{"compound": "(100) surface of HfF₄", "system": "ligand transfer F* + CCl4 → Cl* + CFCl3, which hands Cl to a top Hf atom (originally bonded to 6 F), 1.52 nm² supercell", "method": "r2SCAN+rVV10", "bond distance of the new Cl–Hf bond in the final state [Å]": 2.30}